CdSr2O3 (space group #71) by PBEsol -> ΘD (elastic) 371.4 K
Lu2Ga2P2SbAs (space group P2) by r2SCAN -> formation enthalpy -0.60 eV atom⁻¹